Computed values

According to r2SCAN, ZrIrAl5 (P4/mmm) has a real dielectric function ε1(633 nm) of 1.7 and an imaginary part of the dielectric function at 633 nm of 18.

According to r2SCAN+U, BaCu4TiO(PO4)4 (P4/nmm) has a Vzz(Ba) of -6.97 ×10²¹ V/m², a Ba-site field-gradient asymmetry parameter of 0.00, an absolute value of the nuclear quadrupole coupling constant of barium of 39.8 MHz, a highest nuclear quadrupole resonance frequency of barium of 19.9 MHz, a Vzz(Cu) of -13.1 ×10²¹ V/m² and a Cu-site field-gradient asymmetry parameter of 0.02.